DFT results

rhombohedral Zn2HfSiO6 (#146)
functional: MS2
remark: doubtful: it includes the strain energy of another functional's geometry
mixing energy relative to ZnHfO3 and ZnSiO3 in the R3c structure: -11.21 meV per atom